Simulation summary

Formula, Symmetry, Theory, Bulk modulus B [GPa]
Mg6Ti8N7, R-3m, r²SCAN, 110
MnSi2P4, #8, r²SCAN, 115
Mn2HSBr, I4mm, r²SCAN+rVV10, 29
MnB3, #187, r²SCAN, 239